compound, space group, method, RPA-calculated energy of formation per atom of hydrogen [eV]
trigonal Y2HfH7, "P-3m1, trigonal", derived from the RPA on formation and cohesion (on r2SCAN's orbitals), -0.84